Computed values

crystal, symmetry, system, functional, remark, result
La2ScPt3Si4, P-4m2, -, r2SCAN, -, density of states N(E) averaged over approximately E_F ± 0.4 eV 0.394 states/eV per atom
Ba2InReO6, Fm-3m, -, r2SCAN, -, density of states N(E) averaged over approximately E_F ± 0.4 eV 0.328 states/eV per atom; near-E_F spin polarization 99.99 %; maximum local spin moment 1.124 Bohr magnetons
GaRu₃, "P6₃/mmc, hexagonal", -, LDA, "doubtful: the average over energy may be far from the value at the Fermi level itself, and can even change the other way", density of states N(E) averaged over approximately E_F ± 0.4 eV 1.267 states/eV per atom
C14 Laves phase Tc₂Sc, -, -, GAM, -, density of states N(E) averaged over approximately E_F ± 0.4 eV 0.946 states/eV per atom
RhSb₃Se₃S₅, "Cm, monoclinic", -, rMS-RPBEl, -, density of states N(E) averaged over approximately E_F ± 0.4 eV 0.382 states/eV per atom
Ni₄La₂GeSi₃, "P4̄m2, tetragonal", "neutral vacant Ni site (VNi) (site 1 of 3), 30-atom cell", PBEsol, -, density of states N(E) averaged over approximately E_F ± 0.4 eV 0.613 states/eV per atom
Mo₂Ti₂S₅Se₃, "P3m1, trigonal", "neutral vacant Se site (VSe) (site 1 of 3), 36-atom cell", GFN1-xTB (tight binding), doubtful: it relaxed to a cell whose proportions differ from the given one's by over 8%, density of states N(E) averaged over approximately E_F ± 0.4 eV 0.536 states/eV per atom
CaLaPt2Ni6B2, P6/mmm, "neutral Ni vacancy, 36-atom cell", r2SCAN, -, density of states N(E) averaged over approximately E_F ± 0.4 eV 0.402 states/eV per atom